TASK run on interstitial H atom in the vicinity of the a-Al2O3/a-SiO2 interface, 4.3 Å into the amorphous SiO2 from interface 2, bonded to 1 O at charge +1, bonded to 1 Si at charge -1 (remark: one site in one model; its depth differs with its charge; the same calculation in HSE06 missed its lab check) finished: ε(+1/-1) − E_VBM, a-Al2O3 = 3.30 eV